compound & space group & system & theory & remark & result \\
\hline
orthorhombic TaW3S8 & No. 25 & neutral W vacancy defect (site 2 of 3), calculated in a cell of 24 atoms & PBE & - & density of states within about 0.4 eV of the Fermi energy 0.539 states/eV per atom \\
tetragonal Sr2TiNbO6 & No. 123 & - & PBE & - & density of states within about 0.4 eV of the Fermi energy 0.217 states/eV per atom \\
ordered Zr0.5Ti0.5Se2 & - & Ti-site Nb in a sheet, 25% Nb-doped & PBE+SOC & doubtful: the average over energy may be far from the value at the Fermi level itself, and can even change the other way & density of states within about 0.4 eV of the Fermi energy 0.285 states/eV per atom \\
Ti3C2Ge & P63/mmc & - & LDA & - & density of states within about 0.4 eV of the Fermi energy 0.302 states/eV per atom \\
tetragonal Ba2ZrNbO6 & No. 123 & O-site Cl (next to 2 Zr), 8.33% Cl-doped & PBEsol & - & density of states within about 0.4 eV of the Fermi energy 0.250 states/eV per atom \\
monoclinic ordered Sn0.1Ge0.9 & No. 8 & - & PBE & - & density of states within about 0.4 eV of the Fermi energy 0.057 states/eV per atom \\
rhombohedral ordered Ge1.5Si1.5C & No. 160 & Si-site Sb (next to 3 C and 1 Si), substituted fraction x = 1/12 & PW91 & - & density of states within about 0.4 eV of the Fermi energy 0.140 states/eV per atom \\
orthorhombic Co3NiSi8 & No. 65 & neutral Co interstitial, calculated in a cell of 24 atoms & r2SCAN & - & density of states within about 0.4 eV of the Fermi energy 0.255 states/eV per atom \\
tetragonal TiNbO4 & No. 113 & - & LDA & - & density of states within about 0.4 eV of the Fermi energy 0.509 states/eV per atom \\
orthorhombic ordered Hf0.5Zr0.5N & No. 51 & - & PBEsol & - & density of states within about 0.4 eV of the Fermi energy 0.250 states/eV per atom; modulus of rigidity (Hill average) 166.8 GPa; VRH-averaged elastic modulus E 416.2 GPa; Poisson's ratio νH in the Hill approximation 0.248 \\
trigonal Hf2ZrC2N & No. 156 & Hf-site Sn (next to 6 C), 25% Sn-doped, under +2.4% (0001) epitaxial strain & WC & - & density of states within about 0.4 eV of the Fermi energy 0.228 states/eV per atom \\
C40 NbSi2 & No. 181 & Si-site As, 16.7% As-doped & LDA & - & density of states within about 0.4 eV of the Fermi energy 0.305 states/eV per atom \\
monoclinic Zr4GeSb7 & No. 6 & - & LDA & - & density of states within about 0.4 eV of the Fermi energy 0.307 states/eV per atom \\
tetragonal LaCu2Si2 & No. 139 & Si-site As, substituted fraction x = 1/10 & r2SCAN & - & density of states within about 0.4 eV of the Fermi energy 0.231 states/eV per atom \\
trigonal TaNbCN & No. 156 & C-site S, substituted fraction x = 1/9 & PBEsol & - & density of states within about 0.4 eV of the Fermi energy 0.447 states/eV per atom \\
Ru3Ga4 & C2/m & under -0.5% of biaxial strain in the (100) plane & r2SCAN & - & density of states within about 0.4 eV of the Fermi energy 0.670 states/eV per atom \\
monoclinic TaNbMoSi6 & No. 3 & neutral Si vacancy defect (next to 1 Mo, 1 Nb, 9 Si and 3 Ta), calculated in a cell of 36 atoms & PBE & - & density of states within about 0.4 eV of the Fermi energy 0.345 states/eV per atom \\
rocksalt ScN & No. 225 & Sc-site Sn, substituted fraction x = 1/16 & TPSS & - & density of states within about 0.4 eV of the Fermi energy 0.073 states/eV per atom \\
trigonal Ga3AlN3P & No. 156 & - & PBE & - & density of states within about 0.4 eV of the Fermi energy 0.052 states/eV per atom \\
HfTi3Si4 & Pm & Nb substituting for Ti (site 3 of 3), 16.7% Nb & PBE & - & density of states within about 0.4 eV of the Fermi energy 0.393 states/eV per atom \\
tetragonal Hf2Ge & No. 140 & Hf-site Zr, 25% Zr-doped & PBE & - & density of states within about 0.4 eV of the Fermi energy 0.461 states/eV per atom \\
tetragonal CaIn2Si2 & No. 99 & Ca-site La, 16.7% La-doped & PBEsol & - & density of states within about 0.4 eV of the Fermi energy 0.228 states/eV per atom \\
PdTeSe & P3m1 & neutral Te vacancy, 27-atom cell & r2SCAN & - & density of states within about 0.4 eV of the Fermi energy 0.453 states/eV per atom \\
TiSe & Pnma & neutral Se vacancy, 32-atom cell & PBEsol & - & density of states within about 0.4 eV of the Fermi energy 0.670 states/eV per atom \\